Calculated properties

crystal & space group & system & functional & result & observed \\
\hline
BaPd2Pb2 & C2/m & - & r2SCAN & volume 27 Å³/atom & - \\
ilmenite-type MnSnO$_{3}$ & #148 & - & r2SCAN+U & largest atomic moment 4.21 μB; magnetisation 0.00 T; lead of parallel spins over the best other order -13 meV per magnetic atom & - \\
ZrPd$_{4}$Cd$_{3}$ & #229 & - & r2SCAN & volume 17 Å³/atom & - \\
Li2ZrP2 & P-3m1 & - & PBE & magnetic moment 0.0 μB/atom & - \\
LiTaCoGa & F-43m & - & PBE & calculated band gap 0.0 eV & - \\
ZrCuAl & #74 & - & PBEsol & magnetic moment 0.2 μB/atom & - \\
PdBr$_{4}$ & #13 & gap: HSE06, wavelength: 589, thickness: 500 & r2SCAN & calculated Kane energy of the transition across the least direct gap 0.00 eV & - \\
BaP$_{2}$N$_{4}$ & #46 & - & PBE & formation energy -0.8 eV/atom & - \\
CsSO$_{3}$F & #46 & - & HSE06 & formation energy -1.9 eV/atom & - \\
CsKCd$_{2}$F$_{6}$ & #155 & - & r2SCAN+rVV10 & density 5.00 g/cm³; energy above competing phases 15 meV/atom; cohesive energy 3.71 eV/atom & - \\
Ba2Mg3PtZn4 & Pmm2 & - & r2SCAN & formation energy -0.3 eV/atom & - \\
SrCa$_{3}$S$_{4}$ & #221 & - & HSEsol & calculated band gap 3.2 eV & - \\
AcMnGe & #62 & - & r2SCAN & volume 26 Å³/atom & - \\
RbIn$_{2}$NbSe$_{6}$ & #1 & - & r2SCAN+rVV10 & volume 31 Å³/atom & - \\
EuScIr$_{4}$ & #216 & - & r2SCAN & bulk modulus 207 GPa & - \\
Cs$_{2}$MnO$_{3}$ & #12 & - & r2SCAN+U & formation energy -1.7 eV/atom & - \\
LiVF$_{3}$ & #36 & - & r2SCAN+U & largest atomic moment 2.22 μB; magnetisation 0.00 T; lead of parallel spins over the best other order -55.2 meV per magnetic atom & - \\
MnMoN & #109 & - & r2SCAN & largest atomic moment 3.24 μB; magnetisation 0.00 T; size of the spin polarisation at Fermi level 0.0 %; lead of parallel spins over the best other order -242 meV per magnetic atom & - \\
Mn$_{4}$Nb$_{2}$O$_{13}$ & #12 & - & HSE06 & calculated least direct gap 1.61 eV & - \\
Na$_{2}$Tl$_{3}$MnO$_{4}$ & #1 & - & r2SCAN & formation energy -1.2 eV/atom & - \\
TiNi2Be3 & P6/mmm & no spin & r2SCAN & volume 10 Å³/atom & - \\
wolframite NiWO$_{4}$ & - & - & r2SCAN+U & formation energy -1.9 eV/atom & formation enthalpy = -1128.4 kJ/mol (298 K) \\
LaNi$_{4}$Si & #65 & - & r2SCAN & bulk modulus 148 GPa & - \\
BaNiC2 & I-4m2 & - & r2SCAN+rVV10 & bulk modulus 64 GPa & - \\